Simulation summary

| crystal | symmetry | system | method | maximum directional κ_lat at T = 600 K from the phonon BTE with PBEsol force constants [W m⁻¹ K⁻¹] | directionally averaged isotopically pure lattice thermal conductivity κ_lat at 600 K from the Boltzmann transport equation with the PBEsol functional [W m⁻¹ K⁻¹] | proportion of heat-carrying phonon scattering caused by 4-phonon interactions at 600 K (Peierls-Boltzmann equation, DFT-PBEsol) [%] | phonon mean free path at 50% cumulative lattice thermal conductivity at 600 K (BTE, PBEsol) [nm] | lattice thermal conductivity along the a axis at 600 K from the Boltzmann transport equation with the PBEsol functional [W m⁻¹ K⁻¹] | PBEsol phonon thermal conductivity in the b direction at 600 K from Boltzmann transport theory [W m⁻¹ K⁻¹] |
|---|---|---|---|---|---|---|---|---|---|
| YVO4 | I41/amd | temperature: 600 | DFT-PBEsol | 5.27 | 4.21 | 15.4 | 10.0 | 3.68 | 3.68 |